Simulation summary

the gas-phase dissociative electron attachment e⁻ + SnMe(NMe2) → Sn(NMe2)⁻ + CH3 by ωB97M-V//ωB97X-D3(BJ) (remark: not checked against measurements) → thermochemical threshold energy at 0 K 1.84 eV
gas-phase dissociative ionization e⁻ + dmbd → CH3C(CH2)CCH2⁺ + CH3 + 2 e⁻, parent molecule: 2,3-dimethyl-1,3-butadiene by ωB97M-V//ωB97X-D3(BJ) → thermochemical threshold energy at 0 K 11.03 eV
the gas-phase dissociative ionization e⁻ + AlMeBr → AlBr + CH3⁺ + 2 e⁻ by ωB97M-V//ωB97X-D3(BJ) (remark: not checked against measurements) → thermochemical threshold energy at 0 K 11.08 eV
gas-phase dissociative ionization e⁻ + SnMe(OH) → Sn(OH)⁺ + CH3 + 2 e⁻ by ωB97M-V//ωB97X-D3(BJ) (remark: not checked against measurements) → thermochemical threshold energy at 0 K 9.15 eV
dissociative ionization of gas-phase MoSF3 by electron impact to give MoF3⁺ + S + 2e⁻ by r²SCAN-D4//ωB97X-D3(BJ) (remark: not checked against measurements) → thermochemical threshold energy at 0 K 13.53 eV
gas-phase dissociative ionization e⁻ + Te(NH2)(NEtMe) → Te(NEtMe) + NH2⁺ + 2 e⁻ by B2GP-PLYP-D3(BJ)//ωB97X-D3(BJ) (remark: not checked against measurements) → thermochemical threshold energy at 0 K 13.22 eV
gas-phase ion-pair formation e⁻ + SiCl2(OMe) → SiCl2⁻ + OCH3⁺ (rearranged) + e⁻ by B2GP-PLYP-D3(BJ)//ωB97X-D3(BJ) (remark: not checked against measurements) → thermochemical threshold energy at 0 K 9.11 eV
gas-phase ion-pair dissociation e⁻ + HfF(NH2) → Hf(NH2)⁺ + F⁻ + e⁻ by ωB97M-V//ωB97X-D3(BJ) (remark: not checked against measurements; the spin-orbit correction may lower a closed shell slightly too much; spin-contaminated) → thermochemical threshold energy at 0 K 9.75 eV
gas-phase ion-pair dissociation e⁻ + MoClBr2 → MoClBr⁺ + Br⁻ + e⁻ by r²SCAN-D4//ωB97X-D3(BJ) (remark: not checked against measurements) → thermochemical threshold energy at 0 K 8.52 eV
ion-pair production in the gas phase (e + Rh(CO)(PF3) → Rh(CO)⁺ + PF3⁻ + e) by ωB97M-V//ωB97X-D3(BJ) (remark: not checked against measurements; unsure, as CCSD(T) disagrees) → thermochemical threshold energy at 0 K 9.38 eV
ionizing collision of an electron with a free WFCl molecule producing WF + Cl⁺ + 2e by PBE0-D3(BJ)//ωB97X-D3(BJ) (remark: not checked against measurements; includes a large, rough spin-orbit shift; a ground state's spin is unsure) → thermochemical threshold energy at 0 K 17.55 eV
the gas-phase dissociative ionization e⁻ + FSO3H → OSFO2⁺ + H + 2 e⁻, parent molecule: fluorosulfonic acid by ωB97M-V//ωB97X-D3(BJ) (remark: not checked against measurements) → thermochemical threshold energy at 0 K 17.35 eV
gas-phase dissociative ionization e⁻ + BMeEt → BMe⁺ + C2H5 + 2 e⁻ by PBE0-D3(BJ)//ωB97X-D3(BJ) (remark: not checked against measurements) → thermochemical threshold energy at 0 K 11.80 eV
gas-phase dissociative electron attachment e⁻ + La(iPrCp)3 → La(iPrCp)2 + iPrCp⁻ by ωB97M-V//ωB97X-D3(BJ) (remark: not checked against measurements) → thermochemical threshold energy at 0 K 2.78 eV
the gas-phase dissociative ionization e⁻ + SiH2(OiPr) → SiH2 + OiPr⁺ (rearranged) + 2 e⁻ by r²SCAN-D4//ωB97X-D3(BJ) (remark: not checked against measurements) → thermochemical threshold energy at 0 K 9.61 eV
dissociative electron capture by gaseous TaH2F3 to give TaHF3 + H⁻ by PBE0-D3(BJ)//ωB97X-D3(BJ) (remark: not checked against measurements) → thermochemical threshold energy at 0 K 2.14 eV
ionizing collision of an electron with a free SiF2(OH) molecule producing SiF(OH) + F⁺ + 2e by r²SCAN-D4//ωB97X-D3(BJ) (remark: not checked against measurements) → thermochemical threshold energy at 0 K 22.32 eV
gas-phase dissociative ionization e⁻ + CuCp(SMe2) → Cu(SMe2) + Cp⁺ + 2 e⁻ by PBE0-D3(BJ)//ωB97X-D3(BJ) (remark: not checked against measurements) → thermochemical threshold energy at 0 K 11.53 eV
gas-phase dissociative electron attachment e⁻ + Mg(NH2)(OiPr) → Mg(NH2)⁻ + OiPr by B2GP-PLYP-D3(BJ)//ωB97X-D3(BJ) (remark: not checked against measurements) → thermochemical threshold energy at 0 K 3.23 eV
the gas-phase dissociative ionization e⁻ + GeCl2(OMe2) → GeCl2⁺ + Me2O + 2 e⁻ by ωB97M-V//ωB97X-D3(BJ) (remark: not checked against measurements) → thermochemical threshold energy at 0 K 10.81 eV
ionizing collision of an electron with a free CHF2CN molecule producing CF2CN + H⁺ + 2e, parent molecule: difluoroacetonitrile by CCSD(T)//ωB97X-D3(BJ) → thermochemical threshold energy at 0 K 17.76 eV
the gas-phase dissociative ionization e⁻ + NbH3 → NbH2⁺ (rearranged) + H + 2 e⁻ by CCSD(T)//ωB97X-D3(BJ) (remark: not checked against measurements; a structure keeps a stray imaginary mode) → thermochemical threshold energy at 0 K 9.84 eV
gas-phase dissociative electron attachment e⁻ + TaCl4(acac) → TaCl4⁻ + acac, acac: acetylacetonato by ωB97M-V//ωB97X-D3(BJ) (remark: not checked against measurements; a ground state's spin is unsure) → thermochemical threshold energy at 0 K 2.32 eV
the gas-phase dissociative ionization e⁻ + Pt(CO)2(NH3) → Pt(CO)2⁺ + NH3 + 2 e⁻ by B2GP-PLYP-D3(BJ)//ωB97X-D3(BJ) (remark: not checked against measurements) → thermochemical threshold energy at 0 K 9.67 eV